First-principles data

[TPSS] tetragonal Hf2MoSb (P4/mmm): formation energy = -0.33 eV/atom
[r²SCAN+D3(BJ)] AlCl3 (R-3): lowest optical phonon at the zone centre (negative if imaginary) = 120.9 cm⁻¹
[mBEEF] hexagonal ordered Mg0.5Zn1.5Pt (P6/mmm): density of states within about 0.2 eV of the Fermi level = 0.297 states/eV per atom
[HSE06 hybrid DFT] tetragonal ordered Co2Si0.5Ge0.5 (P4/mmm): calculated band gap = 0.00 eV
[r²SCAN50] tetragonal Ga2S2Te (I4_1md), (110)-plane biaxial strain: -0.75%: calculated band gap = 5.44 eV
[HSE06 hybrid DFT] tetragonal LiCuGa2Se4 (I-42m), uniaxially strained by +1% along [100], zero transverse strain: mean distance to the nearest neighbour = 2.448 Å, shortest distance from Li to its first shell of neighbours = 2.494 Å, longest distance from Li to its first shell of neighbours = 2.494 Å
[DFT (PBEsol)] orthorhombic CSi2Ge3 (Imm2): lowest optical phonon at the zone centre (negative if imaginary) = 87.90 cm⁻¹
[DD-r²SCANH] monoclinic GaAlInB2N5 (Cm): calculated band gap = 3.67 eV